MnSbO4 (space group Cmmm), at 300 K by r²SCAN+U -> 50% thermal conductivity accumulation frequency at 100 nm grain size 154 cm-1, 90% thermal conductivity accumulation frequency at 100 nm grain size 320 cm-1